Calculated properties

DFT (PBE) gives FeCo2Pd [P4mm] a Drude plasma energy (along c) of 5.268 eV, a resistivity times mean free path, ρλ (mean over directions) of 7.812 10⁻¹⁶ Ω m², a resistivity times mean free path, ρλ (in the basal plane) of 6.489 10⁻¹⁶ Ω m² and a resistivity times mean free path, ρλ (along c) of 13.20 10⁻¹⁶ Ω m². DFT (PBE) predicts that MnFe2Ni [P4mm] has a Drude plasma energy (along c) of 4.215 eV, a resistivity times mean free path, ρλ (mean over directions) of 5.890 10⁻¹⁶ Ω m², a resistivity times mean free path, ρλ (in the basal plane) of 4.820 10⁻¹⁶ Ω m² and a resistivity times mean free path, ρλ (along c) of 10.59 10⁻¹⁶ Ω m². DFT (PBEsol) gives CoPdNi2 [I-4m2] (fixed PtPdNi2 cell) a Drude plasma energy (along c) of 5.478 eV, a resistivity times mean free path, ρλ (mean over directions) of 6.623 10⁻¹⁶ Ω m², a resistivity times mean free path, ρλ (in the basal plane) of 6.215 10⁻¹⁶ Ω m² and a resistivity times mean free path, ρλ (along c) of 7.626 10⁻¹⁶ Ω m². DFT (PBEsol) predicts that TaNbC [P3m1] (remark: doubtful) has a Drude plasma energy (along c) of 3.188 eV. DFT (PBE) predicts that TaRuCoIn [P4mm] (fixed TaRuCoAl cell) (remark: doubtful) has a Drude plasma energy (along c) of 1.226 eV and a resistivity times mean free path, ρλ (along c) of 147.5 10⁻¹⁶ Ω m². DFT (PBE) predicts that Fe2PtNi [P3m1] (remark: doubtful) has a Drude plasma energy (along c) of 4.271 eV. DFT (PBEsol) predicts that PtNi2 [P-3m1] has a Drude plasma energy (along c) of 6.409 eV, a resistivity times mean free path, ρλ (mean over directions) of 4.671 10⁻¹⁶ Ω m², a resistivity times mean free path, ρλ (in the basal plane) of 4.518 10⁻¹⁶ Ω m² and a resistivity times mean free path, ρλ (along c) of 5.008 10⁻¹⁶ Ω m². DFT (PBE) predicts that CoAl [P6_3/mmc] (fixed CoCu cell) has a Drude plasma energy (along c) of 7.825 eV, a resistivity times mean free path, ρλ (mean over directions) of 6.723 10⁻¹⁶ Ω m², a resistivity times mean free path, ρλ (in the basal plane) of 10.18 10⁻¹⁶ Ω m² and a resistivity times mean free path, ρλ (along c) of 4.003 10⁻¹⁶ Ω m².